Computed values

crystal & case & method & remark & log10 rate constant (cm3 molecule-1 s-1, 100 °C, high-P limit) & log10 rate constant (cm3 molecule-1 s-1, 200 °C, high-P limit) & log10 rate constant (cm3 molecule-1 s-1, 300 °C, high-P limit) & log10 rate constant (cm3 molecule-1 s-1, 400 °C, high-P limit) \\
\hline
gas-phase CpH-elimination reaction Ir(cod)Cp + N$_2$H$_4$ → Ir(NH$_2$NH)(cod) + CpH & cod: 1,5-cyclooctadiene & transition-state theory with Eckart tunneling on ωB97M-V//ωB97X-D3(BJ) & this method missed its lab check on rates & -34.9 & -30.7 & -27.9 & -25.9 \\